First-principles data

LiYAg2P2 (No. 164) by MACE-MPA-0 (machine-learned potential) => bulk modulus B0 87 GPa
Au2AgNiIn2 (No. 5) by r²SCAN => shortest Au–neighbor distance in the first coordination shell 2.599 Å, longest center-to-vertex distance in the Au coordination polyhedron 3.084 Å
Sc6CuAuIn4 (No. 139), -3% equibiaxial strain in (001) by r²SCAN (remark: without LO-TO splitting) => maximum zone-center phonon frequency (no LO-TO splitting) 257 cm-1
BeHgZnTe3 (No. 44) by PET-OMAD-S (machine-learned potential) => G_Hill 20.57 GPa, E_Hill 54.19 GPa, ν_VRH 0.317, polycrystalline longitudinal elastic wave velocity vl 3.433 km/s, S-wave velocity of the polycrystalline material 1.776 km/s, elastic Debye temperature θD 195.1 K